| formula | space group | case | functional | remark | result |
|---|---|---|---|---|---|
| ScNb11N20 | #6 | H in an interstitial position | r2SCAN | in a cell of 32 atoms | H–host binding energy for a single guest atom 1.74 eV; volume occupied by a single inserted H atom 0.7 Å³ |
| BaNb2O4 | #194 | - | r2SCAN | - | total magnetic moment per atom 0.00 Bohr magnetons per atom |